Simulation summary

Ge on Al's site next to a vacancy of Al in wurtzite AlN (P63mc) (charge 0, spin 1, about C1 symmetry, nucleus: Al with 4 N at 1.87 to 1.89 Å, 1.87 Å from the atom with the most spin, the higher in isotropic coupling's size of 2 such) was studied in r2SCAN on HSE06 geometries, where its quadrupole coupling eQVzz/h of ²⁷Al equals -3.45 MHz and its net spin on the atom (in its Voronoi cell) equals -0.003 electrons.
A lanthanum–gallium defect pair (La_Al–Ga_Al) in alpha-alumina (R-3c, #167) (charge -1, spin 1/2, about C1 symmetry, nucleus: Al with 6 O at 1.84 to 1.98 Å, 3.67 Å from the atom with the most spin) was studied in DD-PBE0 on HSE06 geometries (remark: this charge is never the stable one; the sign means little, as η is near 1), where its quadrupole coupling eQVzz/h of ²⁷Al equals -2.85 MHz.